compound, space group, case, functional, remark, result
Co6BSi2, No. 189, -, DFT-LDA, -, density of electronic states g(E) within roughly 0.4 eV on either side of the Fermi level 1.154 states/eV per atom; spin polarization near the Fermi level -27.07 %; maximum atom-resolved spin moment 0.660 μB
K2CeAg2S4, No. 12, -, r2SCAN meta-GGA, -, mass density 4.229 g/cm3; average nearest-neighbor distance 2.719 Å; lattice constant a 14.95 Å; unit cell dimension b 4.130 Å; cell parameter along the c axis 7.649 Å; lattice angle β of the conventional cell 110.7 degrees
WCo4NiSi9, No. 160, "neutral Co-site vacancy (site 1 of 4), 45-atom cell, from the pure elements", AM05, doubtful: it includes the strain energy of another functional's geometry, formation energy 2.8 eV
(101) EuFe2Si2 surface, No. 139, 3.6 Å film, r2SCAN meta-GGA, doubtful: it includes the strain energy of another functional's geometry, specific surface energy 1.7 J m⁻²
ZrPt4S5Se5, No. 8, "two-dimensional structure, 2 layers", rVV10, doubtful, valence band maximum below the vacuum level 5.5 eV
Zn2GaMg, No. 2, -, HSE06 hybrid DFT, -, calculated E_gap 0.0 eV
Mo2Ga2C, No. 194, "Si on the Mo site, 1 in 16", DFT (PBEsol), doubtful, substitution energy 2.5 eV
Hf2CSb, P63/mmc, "neutral Hf vacancy, 32-atom cell", HISS, -, density of electronic states g(E) within roughly 0.4 eV on either side of the Fermi level 0.377 states/eV per atom
AuAgSn2, No. 11, -, r2SCAN meta-GGA, doubtful: it relaxed to a cell whose proportions differ from the given one's by over 8%, volume 22 Å3/atom
BaSrCaLaTe4, No. 10, -, HSE12s, -, density of electronic states g(E) within roughly 0.4 eV on either side of the Fermi level 0.290 states/eV per atom; polycrystalline shear modulus in the Voigt-Reuss-Hill approximation 23.19 GPa; isotropic Young's modulus in the Voigt–Reuss–Hill (VRH) scheme 58.34 GPa; νH 0.258; aggregate compressional wave velocity VP 3.688 km s⁻¹; shear sound speed (polycrystalline) 2.107 km s⁻¹
(010) Cd2Hg3S3Se2 surface, No. 44, 4.2 Å film, r²SCAN+D3(BJ)-ATM, -, specific surface energy 0.3 J m⁻²
Hf2Cr3Al, No. 166, -, AM05, -, density of electronic states g(E) within roughly 0.4 eV on either side of the Fermi level 1.126 states/eV per atom